DFT results

formula  system  functional  remark  C_Q (e²qQ/h) of ⁶⁷Zn [MHz]  EFG asymmetry parameter η
amorphous InGaZnO4 quenched at 3 K/ps  Zn atom (bonded to 4 O; 3.59 Å from the defect) at interstitial H (charge +1; as a hydroxyl; nearest metals Zn at 2.4 Å, In at 2.7 Å, Zn at 2.9 Å, Ga at 3.0 Å and Zn at 3.0 Å)  r²SCAN  such values missed their lab check; a learned potential made the glass; includes a lasting rearrangement of the glass  25.8  0.86